Computed values

crystal; space group; case; method; H-O bond distance at the defect site [Å]; H...O separation between the hydrogen of the defect and the closest acceptor it points towards [Å]
ordered Hf0.5Zr0.5O2; Pc; Y replacing Hf complexed with a H interstitial defect, polar orthorhombic phase, Hf and Zr in alternate (001) planes, charge 0, C1 symmetry; PBEsol at r2SCAN's lattice; 0.991; 1.912